crystal  space group  case  functional  result
B1 CsF  -  (110) facet, half a layer of CsF termination above CsF  DFT-r2SCAN  outward shift δz of outer Cs atoms with respect to mid-slab -0.12 Å; outward shift δz of outer F atoms with respect to mid-slab -0.26 Å
Mg2Sc6N  Fm-3m, cubic  (111) facet, Sc3Mg termination above N  DFT-r2SCAN  outward shift δz of outer Sc atoms with respect to mid-slab 0.03 Å; outward shift δz of outer Mg atoms with respect to mid-slab -0.02 Å
BeSiAsP  I212121, orthorhombic  (011) facet, half a layer of As termination above Be  DFT-r2SCAN  outward shift δz of outer As atoms with respect to mid-slab -0.13 Å
Sr3AuSn3  C2/m  (20-1) surface, ending in Sr over Sr2Sn  DFT-r2SCAN  outward shift δz of outer Sr atoms with respect to mid-slab -0.07 Å